DFT results

Q: What does PBEsol ΔSCF on r²SCAN+rVV10 geometries give for a Si atom (in C6H18ClGaSbSi2; bonded to 3 C and Sb; one of 2 alike) of the adsorbed product of the step O-GaCl2* + Sb(SiMe3)3 → O-GaCl(Sb(SiMe3)2)* + SiMe3Cl (earlier: GaCl3 monomer binds at O-H and loses Cl as HCl) on (101) surface of α-cristobalite SiO2 with a single-silanol density of 4.9 nm⁻² (adsorbed at an areal density of 0.61/nm²) (remark: not checked against measurements; the product may have lower forms; less sure, as electrons probably drifted into a level that the hole pulls down)?
A: The core-level Si 2p3/2 binding-energy shift (relative to Si bonded to 3 C and Sb in gaseous Sb(SiMe3)3) is 0.16 eV.